Computed values

formula  system  method  remark  net areal density of Ni atoms added per cycle at 400 °C [atoms/nm²]  net areal density of Si atoms added per cycle at 400 °C [atoms/nm²]
thermal ALD of NiSi on Ni/Si-terminated NiSi(010) (axes b < a < c) from NiCp2, then SiCl4, then H2  doses: 10 Pa for 2 s then 100 Pa for 10 s then 100 Pa for 10 s, with 5 s purges  a mean-field microkinetic model on r2SCAN+rVV10//rev-vdW-DF2 (worse than guessing on published processes)  this model missed its lab check; growth from the precursor alone may be false; the model has no sink for the precursor's carbon, so any that stays limits growth; saturation is unsure, as dense layers rebuild the surface; self-limited growth, off the film's composition, with solid C favoured  1.9  0.94